Calculated properties

Within hybrid DFT (HSE06), MgIn2HfO6 (R-3) (-0.5% uniaxial strain along [1-100]) is found to have an electron effective mass of 0.35 m_e. Within DFT-PBEsol, Ba1 Fe4 La1 O7 (I-4) is found to have a formation energy of -1.80 eV/atom. Within SevenNet-l3i5 (machine-learned potential), PbZn2Se2Te (P3m1) is found to have a formation energy of -0.50 eV/atom. Within DFT-PBEsol, C5 Si3 Ta1 Ti1 (P3m1) is found to have a density of states within about 0.2 eV of the Fermi level of 0.306 states/eV per atom.